First-principles data

orthorhombic F7Fe2 (Imma) by r²SCAN+U => ρ_calc 3.29 g/cc, formation energy ΔEcp relative to the most competing phases 27 meV atom⁻¹
monoclinic O12Pb4TiZr3(110) surface (P21) by DFT (r2SCAN) => specific surface energy 1.06 J/m^2
rhombohedral AsPt3Te (R-3m) by r²SCAN+D4 => magnetic moment 0.00 μB/atom
SrZrSeS2 (Pnma) by r²SCANh => electronic dielectric constant 7.88, lowest optical phonon frequency at Γ 30 cm-1, highest phonon frequency at Γ with the non-analytical term correction 391 cm-1
tetragonal CdMg2Se4Zn (I-42m) by r²SCAN+rVV10 => κ_lat along the a axis at 300 K from the phonon Boltzmann equation in r2SCAN 7.61 W m⁻¹ K⁻¹, b-axis lattice thermal conductivity at 300 K from the Boltzmann transport equation with r2SCAN 7.61 W m⁻¹ K⁻¹, lattice thermal conductivity along [001] at 300 K obtained by solving the BTE with r2SCAN force constants 6.27 W m⁻¹ K⁻¹, phonon MFP at 50% of cumulative κL at 300 K from the Boltzmann transport equation with r2SCAN 115.4 nm, lattice contribution to the thermal conductivity at 300 K (directional average, single isotope per element, r2SCAN + BTE) 7.42 W m⁻¹ K⁻¹, r2SCAN+rVV10 four-phonon scattering fraction for heat-carrying modes at 300 K 17 %
ZnSi2PN5 (P21) by hybrid DFT (HSE06) => calculated direct band gap 4.98 eV
monoclinic As2SeTe2 (P21/c) by r²SCAN+rVV10 => calculated direct band gap 1.06 eV
cubic AlNiSi (F-43m) by phonons alone in PBEsol, at 300 K => electron mean free path at 300 K 14.5 nm